Calculations on Co(tmeda)Cl2* + Al(C2H5)3* → Co(tmeda)Cl* + Al(C2H5)3Cl* on the Al/Co-terminated CoAl(110) surface (tmeda: tetramethylethylenediamine) with optB88-vdW//rev-vdW-DF2 (remark: the same calculation in rev-vdW-DF2 missed its lab check; only an estimate, as no saddle converged) yield an activation barrier from the separately adsorbed reactants of 1.01 eV.

Calculations on the reaction Zr* + 4 F* + HNMe2(g) → ZrF3(NMe2)(g) + HF(g) at the added Zr atom (originally bonded to 6 F) on β-ZrF4(100) with one ZrF4 adunit (1.54 nm² surface cell) with RPBE//r²SCAN+rVV10 (remark: r2SCAN+rVV10 missed its lab check on which materials etch) yield an overall reaction energy per atom removed of 0.99 eV.